First-principles data

Formula & System & Method & Remark & Result \\
\hline
gaseous BHMe2 & name: dimethylborane & binary-encounter-Bethe (BEB) theory on Hartree-Fock orbitals with an ωB97M-V threshold & not checked against measurements & k$_{ion}$ (Maxwellian electrons, k$_{BT}$ = 2 eV) 1.1e-16 m³/s; k$_{ion}$ (Maxwellian electrons, k$_{BT}$ = 3 eV) 1.1e-15 m³/s; k$_{ion}$ (Maxwellian electrons, k$_{BT}$ = 5 eV) 9e-15 m³/s; k$_{ion}$ (Maxwellian electrons, k$_{BT}$ = 10 eV) 5.3e-14 m³/s \\
bare anatase TiO2(101) & etch step CCl4(g) → CCl3 (near the surface, with no covalent bond to it) + Cl (on 1 Ti), where the CCl3 is held as a cation (CCl4 breaking its C-Cl bond), 1.16 nm² cell & RPBE//r2SCAN+rVV10 & not checked against measurements & adsorption energy E$_{ads}$ prior to reaction, with negative values for exothermic adsorption 0.37 eV; ΔE from the separated reactants to the product 1.52 eV \\
the reaction Ru(C2H4)Cl3* → RuCl3* + C2H4* on Al-terminated RuAl(100) & - & harmonic transition-state theory on rev-vdW-DF2 & this method missed its lab check on barriers; the program warned about an electronic state & lg(k$_{fwd}$/s⁻¹) at 200 °C -0.9; lg(k$_{fwd}$/s⁻¹) at 300 °C 1.8; lg(k$_{fwd}$/s⁻¹) at 400 °C 3.7 \\
reaction MoH2(EtCp)2* → MoH(EtCp)2* + H* on Mo(110) & - & r2SCAN+rVV10//rev-vdW-DF2 & this method puts whole depositions too far uphill & energy change of the surface reaction, each species adsorbed on its own -0.28 eV \\